ScSbSeTe2, 2D sheet, uniaxial strain of +0.5% parallel to the shortest primitive vector
functional: HSE06
calculated minimum vertical band gap: 1.339 eV

cubic perovskite KZnF3 (Pm-3m)
functional: GW (G0W0 from PBE)
calculated minimum vertical band gap: 8.436 eV

NaBiTe2 (R-3m)
functional: PBEsol
calculated minimum vertical band gap: 1.201 eV

HfSnO4 (Cmmm), uniaxial strain ∥ [100]: +2.4%
functional: GW (G0W0 from PBEsol)
calculated minimum vertical band gap: 3.792 eV

In4SeS3 (Pm)
functional: r2SCAN+D3(BJ)
calculated minimum vertical band gap: 1.830 eV

InAlPSb (Pmm2), -3% [001] uniaxial strain, lateral dimensions fixed
functional: PBEsol
calculated minimum vertical band gap: 0.410 eV

In3GaAl2N6 (P3m1), biaxially strained by +1% in the (10-10) plane
functional: revTPSS
remark: doubtful: the gap is so narrow that the bands may be crossed or inverted
calculated minimum vertical band gap: 0.074 eV

AlGa2P3 (I-4m2), biaxially strained by +2% in the (001) plane
functional: HSE06@PBE
calculated minimum vertical band gap: 2.176 eV

Al2PAs (R3m), +1.2% biaxial strain in the (0001) plane
functional: HSE06@PBE
calculated minimum vertical band gap: 2.731 eV

Hf2Sn2S3Se5, 2D sheet
functional: PBEsol
calculated minimum vertical band gap: 1.166 eV

Cd3STe2 (I-4m2), biaxially strained by +2% in the (100) plane
functional: r2SCAN
calculated minimum vertical band gap: 0.803 eV

CdZn3Te4 (P-4m2)
functional: LDA
calculated minimum vertical band gap: 0.873 eV

Pb2TiHfO6 (Amm2), 1.5 GPa
functional: HSE03
calculated minimum vertical band gap: 3.150 eV

NaPF6 (Fm-3m)
functional: PBE0@PBE
calculated minimum vertical band gap: 10.49 eV

Ba2SrSn3O9 (Cmmm)
functional: HSEsol
calculated minimum vertical band gap: 2.384 eV

AlAsS2Se2 (P-4), +1% uniaxial strain along [110]
functional: LDA
calculated minimum vertical band gap: 1.065 eV

Cu4In3AlO8 (C2/m)
functional: vdW-DF-cx
calculated minimum vertical band gap: 0.745 eV

WO3 (Cmcm), biaxially strained by +2.4% in the (010) plane
functional: HSE06@PBE
calculated minimum vertical band gap: 2.828 eV
experiment: unstrained WO3 (P21/c): smallest direct gap = 3.5 eV (direct optical gap, photoelectrochemical)

Na2TaNbO6 (Fm-3m)
functional: PBEsol
calculated minimum vertical band gap: 1.896 eV

ScIn2AlO6 (Cm)
functional: HSE03
calculated minimum vertical band gap: 4.048 eV

PtS2, 2D sheet
functional: GFN1-xTB (tight binding)
calculated minimum vertical band gap: 1.564 eV

Ga4TeSeS2 (P3m1), biaxially strained by -1.6% in the (0001) plane
functional: PBE+D3(BJ)
calculated minimum vertical band gap: 0.385 eV

ZnSn3O4 (P4mm)
functional: HSE06@PBE
calculated minimum vertical band gap: 2.302 eV

Hf2PbSiO8 (I-4m2)
functional: HSE06@PBE
calculated minimum vertical band gap: 3.950 eV